DFT results

According to DFT (r2SCAN), MgBe13 (space group Fm-3c) has an avg. Bader vol. (Mg) of 6.0 Å³ and an avg. Bader vol. (Be) of 9.4 Å³.
At the DFT (r2SCAN) level, Y4SiSe2S (space group P2/m) shows an Y–Si nearest-neighbor distance of 2.78 Å, an Y–S nearest-neighbor distance of 2.81 Å and an Y–Se nearest-neighbor distance of 2.92 Å.